When monoclinic Rb3UNp2Se6 (space group C2/m, monoclinic) is calculated with r2SCAN+rVV10, the mean Bader charge on rubidium atoms is 0.79 e, the mean Bader charge on uranium atoms is 1.86 e, the mean Bader charge on neptunium atoms is 1.78 e and the mean Bader charge on selenium atoms is -1.30 e. When tetragonal CaNbRu2 (space group P4/mmm, tetragonal) is calculated with DFT-r2SCAN, the mean Bader charge on calcium atoms is 1.22 e, the mean Bader charge on niobium atoms is 1.25 e and the mean Bader charge on ruthenium atoms is -1.24 e. We ran DFT-r2SCAN on cubic Li2RhAl (space group F-43m, cubic) and found that its absorption cross section per particle volume (C_abs/V) for a small sphere immersed in water, 400 to 700 nm is 23 μm²/μm³ and its absorption cross section per particle volume (C_abs/V) for a small sphere immersed in water, 700 to 1350 nm is 4.8 μm²/μm³. We ran r2SCAN+U on rhombohedral GaCr(BO3)2 (space group R-3, rhombohedral) and found that its calculated derivative of the smallest direct gap with respect to ln V is -4.45 eV, its logarithmic volume derivative of the magnetic moment is 0.14 and its bulk modulus B is 208 GPa.